Computed values

| compound | case | method | remark | electronic energy of the singlet relative to the triplet [eV] |
|---|---|---|---|---|
| gaseous NiH⁻ | triplet, anion of: nickel monohydride | r2SCAN-D4//ωB97X-D3(BJ) | the singlet is spin-contaminated, so the true gap is probably about twice this; a ground state's spin is unsure | 0.20 |
| gaseous V(NH2)4⁻ | triplet, anion of: tetraamidovanadium | ωB97M-V//ωB97X-D3(BJ) | the singlet is spin-contaminated, so the true gap is probably about twice this | 0.49 |
| gaseous SF⁺ | triplet, cation of: sulfur monofluoride | ωB97M-V//ωB97X-D3(BJ) | the singlet is spin-contaminated, so the true gap is probably about twice this | 0.44 |
| gaseous ZrI3⁻ | triplet, anion of: zirconium triiodide | ωB97M-V//ωB97X-D3(BJ) | the singlet is spin-contaminated, so the true gap may differ much; a ground state's spin is unsure | 0.14 |
| gaseous TaBr2⁺ | triplet, cation of: tantalum dibromide | PBE0-D3(BJ)//ωB97X-D3(BJ) | the singlet is spin-contaminated, so the true gap is probably about twice this | 0.21 |
| gaseous IrCl2⁻ | triplet, anion of: iridium dichloride | r2SCAN-D4//ωB97X-D3(BJ) | the singlet is spin-contaminated, so the true gap is probably about twice this | 0.42 |
| gaseous Mo(CO)(PMe3) | name: carbonyl(trimethylphosphine)molybdenum | PBE0-D3(BJ)//ωB97X-D3(BJ) | the singlet is spin-contaminated, so the true gap is probably about twice this | 0.28 |
| gaseous TaCl(OH)⁺ | triplet, cation of: chloro(hydroxo)tantalum | ωB97M-V//ωB97X-D3(BJ) | the singlet is spin-contaminated, so the true gap is probably about twice this | 0.10 |
| gaseous RhCl4⁻ | triplet, anion of: rhodium tetrachloride | B2GP-PLYP-D3(BJ)//ωB97X-D3(BJ) | - | 0.15 |
| gaseous Mo(MeCp)2 | name: bis(methylcyclopentadienyl)molybdenum | ωB97M-V//ωB97X-D3(BJ) | the singlet is spin-contaminated, so the true gap is probably about twice this | 0.24 |
| gaseous ReO2⁺ | triplet, cation of: rhenium dioxide | ωB97M-V//ωB97X-D3(BJ) | the singlet is spin-contaminated, so the true gap may differ much; a ground state's spin is unsure | 0.09 |
| gaseous HfCl(NH3)⁻ | triplet, anion of: amminechlorohafnium | B2GP-PLYP-D3(BJ)//ωB97X-D3(BJ) | the singlet is spin-contaminated, so the true gap is probably about twice this; a ground state's spin is unsure; more diffuse functions might bind the anion more | 0.03 |